{"compound": "tetragonal TiPd2Al3", "space_group": "P4/mmm, #123", "system": "(103) slab", "method": "r2SCAN meta-GGA", "surface energy γ [J m⁻²]": 1.52}
{"compound": "tetragonal triiron boride", "space_group": "I-4, #82", "experiment": "saturation magnetisation = 1.61 T (tetragonal, 298 K)", "method": "r2SCAN meta-GGA", "max. atomic moment [Bohr magnetons]": 2.65, "Js [T]": 2.15, "spin polarization ratio at the Fermi energy (absolute value) [%]": 33, "energy of the lowest non-ferromagnetic order relative to the ferromagnetic state [meV per magnetic atom]": 127}